aqueous species Ni(C3H4N2)(H2O)5²⁺, octahedral, triplet, ligand bound by 1 ring N, protonated at ring N; ligand, in any protonation state: imidazole by B3LYP-D4/C-PCM with 12 explicit outer waters → d_av(Ni–N_ring) 2.049 Å, average Ni–O_w bond distance 2.113 Å, number of H-bonds donated to outer-shell waters 9, number of H-bonds accepted by the solute from the outer waters 2
monocation [Ni(C3H4N2)(OH)(H2O)4]⁺ in water solution, octahedral, triplet, ligand bound by 1 ring N, protonated at ring N; ligand, in any protonation state: imidazole by B3LYP-D4/C-PCM with 12 explicit outer waters → d_av(Ni–N_ring) 2.061 Å, average Ni–O distance to the hydroxo ligands 2.047 Å, average Ni–O_w bond distance 2.147 Å, number of H-bonds donated to outer-shell waters 8, number of H-bonds accepted by the solute from the outer waters 4